compound & symmetry & theory & heat of formation [eV atom⁻¹] \\
\hline
KAlTiO$_{4}$ & I$\bar{4}$ & r2SCAN meta-GGA & -3.04 \\
Li$_{4}$CuF$_{7}$ & F$\bar{4}$3m & r2SCAN meta-GGA & -2.64 \\
NaFe$_{11}$O$_{16}$ & Cm & r2SCAN+U & -1.65 \\
Mn$_{2}$VF$_{6}$ & Pbcn & r2SCAN meta-GGA & -2.94 \\
GaReCl$_{8}$ & Cmcm & r2SCAN+rVV10 & -1.06 \\
KGeBr$_{3}$ (potassium germanium bromide) & P2$_{1}$/m & r2SCAN meta-GGA & -1.17 \\
Sc$_{2}$MoB$_{4}$ & Imm2 & r2SCAN meta-GGA & -0.71 \\
MgRhBi & Pnma & r2SCAN meta-GGA & -0.29 \\
SmAgPb & P63mc & r2SCAN meta-GGA & -0.57 \\
CaPdH2 & P4/mmm & r2SCAN meta-GGA & -0.61 \\
YOs2IrB2 & Cmmm & DFT (PBE) & -0.45 \\
MnGeF6 & R-3 & r2SCAN+U & -2.82 \\